Compound	Symmetry	Case	Theory	Remark	Effective mass of electrons [m_0]	lab value
ordered Sc0.75In0.25N	No. 65	ε_biax = -1.2% in the (001) plane	GLLB-SC	-	0.41	-
wurtzite CdS	-	-	r²SCAN	-	0.16	electron mass 0.21 m_e (hexagonal)
AlB2P3	P3m1	-	GGA-PBE	doubtful: the gap is so narrow that the bands may be inverted	0.38	-
ordered Si0.5Ge2.5N4	No. 6	ε_biax = -0.75% in the (010) plane	GGA-PBEsol	-	0.29	-